Calculations on a neutral O interstitial in Ti6NO2 (P-31m) (27-atom cell, from the pure elements) with DFT-HSE06 (remark: doubtful: it includes the strain energy of another functional's geometry) yield a ΔEf of -4.71 eV.
With PET-OMAD-S (machine-learned potential), we obtain for monoclinic WNb2Si3Ge3 (C2, #5) a cell volume per atom of 14.8 Å³/atom.
Calculations on O substituting for C (next to 4 Si) in Ge7Si7C2 (P1) (1 in 4) with DFT-HSE06 yield a theoretical largest energy gap near the Fermi level of 0.233 eV and a theoretical energy of the lowest unoccupied state relative to the highest occupied state of 0.233 eV.
With DFT (LDA), we obtain for a sheet of monoclinic TiS2I2 (C2/m, #12) (1L) an EA of 5.25 eV.
With DFT (LDA), we obtain for a sheet of trigonal NiTeS (P3m1, #156) (4L) a theoretical band gap of 0.00 eV.
Calculations on monoclinic Zn2SrRb2SeS3 (Cm, #8) with revTPSS yield a theoretical band gap of 2.35 eV.
Calculations on the tetragonal PtU2C2 (110) surface (I4/mmm, #139) (7.4 Å thin film) with DFT-r2SCAN (remark: doubtful: it includes the strain energy of another functional's geometry) yield a specific surface energy of 1.41 J m⁻².
Calculations on neutral antisite Al on the As sublattice in tetragonal AlGa4P4As (I-4m2, #119) (supercell of 50 atoms) with DFT-PBEsol (remark: doubtful: the moment doesn't fit the electron count, so bands are partly filled on this k-mesh) yield a net μ_spin per cell of 1.852 Bohr magnetons and a maximum local spin moment of 0.226 Bohr magnetons.
With DFT (LDA), we obtain for the rhombohedral SrBaF2 (11-20) surface (R-3m, #166) (11.0 Å thin film) a work function of 2.36 eV.
Calculations on BaCa2Au2 (Cmc21) with MS2 yield an electronic DOS in a window of about ±0.4 eV centered on the Fermi energy of 0.694 states/eV per atom.
Calculations on neutral antisite Nb on the Ta sublattice in orthorhombic Nb3TaC2 (Pmn2_1, #31) (supercell of 24 atoms) with mBEEF yield an electronic DOS in a window of about ±0.4 eV centered on the Fermi energy of 0.367 states/eV per atom.
Calculations on the orthorhombic TiHfSi2O8 (010) surface (Immm, #71) (9.4 Å thin film) with DFT (LDA) yield a theoretical band gap of 0.88 eV.
Calculations on a neutral Fr vacancy in FrNa2P (Pmmn) (32-atom cell) with r2SCAN+D4 yield a net μ_spin per cell of 1 Bohr magnetons and a maximum local spin moment of 0.139 Bohr magnetons.
With r2SCAN+D3(BJ), we obtain for As substituting for S in MgZnS2 (P-4m2) (1 in 16) a net μ_spin per cell of 1 Bohr magnetons and a maximum local spin moment of 0.376 Bohr magnetons.
Calculations on a (111) film of Mn3Sb (thickness ≈ 9 Å, Ni substituted for the outermost Mn) with PBEsol+SOC yield a magnetic moment of 0.97 Bohr magnetons per atom.
Calculations on the (010) surface of YNbO4 (P2/c) (10.8 Å film) with DFT-HSE06 yield an IP of 8.12 eV.
Calculations on a (001) film of InY5Te4 (thickness t ≈ 9 Å (ordered-cell indices)) with BEEF-vdW yield an electronic DOS in a window of about ±0.2 eV centered on the Fermi energy of 0.439 states/eV per atom.
With DFT (LDA), we obtain for the orthorhombic PdIrNb2Si2 (010) surface (Pmc2_1, #26) (7.3 Å thin film) an electronic DOS in a window of about ±0.2 eV centered on the Fermi energy of 0.804 states/eV per atom.
With SOGGA, we obtain for the monoclinic In2Se (110) surface (C2/m, #12) (7.8 Å thin film) a work function of 4.49 eV.
Calculations on the (100) surface of MgCdSSe (Pmn21) (10.4 Å film) with HSEsol yield a theoretical smallest direct gap of 3.090 eV.
Calculations on substitutional Mg on the Cu site in B2 CuPd (Pm-3m, #221) (1-in-16 replacement) with r2SCAN+SOC (remark: doubtful) yield an electronic DOS in a window of about ±0.4 eV centered on the Fermi energy of 0.703 states/eV per atom.
With r2SCAN-L, we obtain for a neutral vacant Ba site in hexagonal GaPdBa (P6_3/mmc, #194) (supercell of 24 atoms) an electronic DOS in a window of about ±0.4 eV centered on the Fermi energy of 0.760 states/eV per atom.
Calculations on the tetragonal Ag2NaAsO4 (100) surface (I-42m, #121) (9.9 Å thin film) with DFT-r2SCAN yield an IP of 5.66 eV.
With DFT (LDA), we obtain for the rhombohedral Al4InN2P3 (11-20) surface (R3m, #160) (7.3 Å thin film) a theoretical smallest direct gap of 1.030 eV.
With r2SCAN+SOC, we obtain for the (001) surface of PtBiS (P213) (6.3 Å film) an IP of 4.69 eV.
Calculations on tetragonal Co3PtIr2 (P4/mmm, #123) with DFT-PBEsol yield an isotropic aggregate VS of 3.122 km/s and a θD from elastic constants of 446.4 K.
With DFT-PBEsol, we obtain for a (100) film of Ni6Sc2Si (thickness t ≈ 8 Å (ordered-cell indices)) a lattice parameter along the a axis of 5.018 Å, a unit-cell edge length b of 5.497 Å, a mean NN distance of 2.325 Å and a height difference Δz between the highest and lowest atoms of 6.521 Å.
With HISS, we obtain for the tetragonal Al4Ni5Zr (110) surface (P4/mmm, #123) (4.1 Å thin film) a theoretical band gap of 0.00 eV.
Calculations on orthorhombic Ge3Si2 (Imm2, #44) with DFT-r2SCAN yield a lattice parameter along the a axis of 3.939 Å, a unit-cell edge length b of 3.941 Å and a lattice parameter c of 27.86 Å.
Calculations on RhSbSe4 (C2/m) with HSE06+D3 yield a theoretical smallest direct gap of 1.179 eV.
Calculations on the tetragonal CoRhP (101) surface (P4/nmm, #129) (9.0 Å thin film) with DFT (LDA) yield a work function of 4.60 eV.
With PET-OMat-S+D3(BJ) (machine-learned potential), we obtain for substitutional Na on the Si site (site 2 of 2) in 4H-SiC (P6_3mc, #186) (1-in-16 replacement) a substitution energy of 6.64 eV.